Q: What does rev-vdW-DF2//r2SCAN+rVV10 give for the reaction O-H* + Ru(tmm)(CO)3 → O-Ru(CO)3(tmm·H)* (Ru(tmm)(CO)3 = tricarbonyl(trimethylenemethane)ruthenium) on hydroxylated m-HfO₂(1̄11) (2.3 terminal OH/nm², 2.3 bridging OH/nm²) (1.31 nm² cell) (remark: r2SCAN+rVV10 missed its lab check on barriers; a lower path may exist; the reference surface relaxed to a lower form; the surface rearranged as it relaxed)?
A: The transition-state energy relative to the separated reactants is 0.59 eV.

Task: estimate the transition-state theory on rev-vdW-DF2//r2SCAN+rVV10 result for the reaction Mo(cht)(CO)3 → Mo(cht)(CO)2* + CO* (and then CO leaves to the gas; Mo(cht)(CO)3 = tricarbonyl(cycloheptatriene)molybdenum) at a full inhibitor layer of acetylacetone (enol) (bound by Hacac → C5H7O2* + ½ H2; 3.4 per nm²), less one molecule per cell, on clean TiN(100) surface (1.78 nm² cell, gas at 10 Pa) (remark: not checked against measurements; a spectator ligand has slipped on or left its metal; with estimated vibrations).
Answer: log10 of net reaction events per site per second at 150 °C, disregarding competing reactions -15.3, log10 of net reaction events per site per second at 250 °C, disregarding competing reactions -12.8 and log10 of net reaction events per site per second at 350 °C, disregarding competing reactions -11.2

Task: estimate the optB88-vdW//r2SCAN+rVV10 result for the reaction Mo(CO)6 → Mo(CO)5* + CO on Si-H-terminated α-cristobalite SiO₂(101) (4.9 groups/nm²) (1.63 nm² cell) (remark: not checked against measurements).
Answer: ΔE_rxn (separated reactants → adsorbed products) 0.66 eV, reaction energy including product desorption, relative to the separated reactants 0.82 eV and desorption energy E_des of the gas-phase product 0.16 eV

Q: What does rev-vdW-DF2//r2SCAN+rVV10 give for the reaction [C4H9S]* + AlMe3 → Me* + [C4H9S]AlMe2 (AlMe3 = trimethylaluminium) at a full inhibitor layer of butanethiol (bound by BuSH → C4H9S* + ½ H2; 6.1 per nm²) on pristine W(110) (1.48 nm² cell) (remark: not checked against measurements)?
A: The ΔE_rxn (separated reactants → adsorbed products) is 2.10 eV.